DFT results

(11̄02) face of alpha-phase Al₂O₃, hydroxylated to 4.1 terminally bound and 4.1 bridge-bonded OH per nm², surface Al atom (bonded to 6 O; 1.7 Å below the adsorbate-free surface's top heavy atom) beside reacted HCl (split into Cl (on Al) and H (on O)), adsorbed at an areal density of 0.82/nm²; r2SCAN ΔSCF on r2SCAN+rVV10 geometries (remark: its lab check passed, but had no case like this; other products may be lower); Al 2p3/2 binding energy shift relative to the substrate peak: 0.24 eV; initial-state term of ΔEB(Al 2p3/2) relative to the substrate line: 0.00 eV; Al 2p3/2 core-level shift from the substrate line (final-state part only): 0.24 eV